DFT results

- orthorhombic intermetallic NbAu in Cmme: r²SCAN imaginary part of the interband dielectric function at 0.5 eV 47, imaginary part of the interband dielectric function at 0.75 eV 38, imaginary part of the interband dielectric function at 1 eV 35, imaginary part of the interband dielectric function at 1.25 eV 36, imaginary part of the interband dielectric function at 1.5 eV 30, imaginary part of the interband dielectric function at 2 eV 21
- hexagonal ZrNi<sub>6</sub>Si<sub>4</sub> (zirconium nickel silicide) in P-6m2: r²SCAN imaginary part of the interband dielectric function at 3 eV 14, imaginary part of the interband dielectric function at 5 eV 10
- orthorhombic HoNiGe (holmium nickel germanide) in Pnma: r²SCAN imaginary part of the interband dielectric function at 3 eV 12, imaginary part of the interband dielectric function at 5 eV 9.2
- hexagonal Sc<sub>2</sub>RhAs<sub>2</sub> (scandium rhodium arsenide) in P6<sub>3</sub>/mmc: r²SCAN imaginary part of the interband dielectric function at 0.5 eV 18, imaginary part of the interband dielectric function at 0.75 eV 15, imaginary part of the interband dielectric function at 1 eV 17, imaginary part of the interband dielectric function at 1.25 eV 12, imaginary part of the interband dielectric function at 1.5 eV 9.9, imaginary part of the interband dielectric function at 2 eV 13